Calculated properties

| Compound | Symmetry | Functional | Result |
|---|---|---|---|
| LaPtCuSn2 | P4/nmm, tetragonal | r2SCAN | nearest neighbours (Cu–Sn) 2.63 Å; nearest neighbours (Pt–Sn) 2.64 Å; nearest neighbours (La–Sn) 3.44 Å |
| Hf3NbZn4 | P4/mmm, tetragonal | r2SCAN | mean Bader charge (Hf) 1.11 e; mean Bader charge (Nb) 0.51 e; mean Bader charge (Zn) -0.96 e |
| cadmium diarsenide | P21/c, monoclinic | r²SCAN+rVV10 | mean Bader basin volume (Cd) 24.4 Å³; mean Bader basin volume (As) 28.3 Å³ |
| VMo2Cr3 | Cmmm, orthorhombic | r2SCAN | states at the Fermi level 0.39 per eV per atom |